Calculated properties

| Crystal | Symmetry | Case | Functional | Calculated direct band gap [eV] | Direction-averaged hole mass mh (harmonic mean) [m₀] |
|---|---|---|---|---|---|
| O4 Sn3 Zn1 | Amm2, #38 | 2D slab, 2 layers | HISS | 2.851 | 0.861 |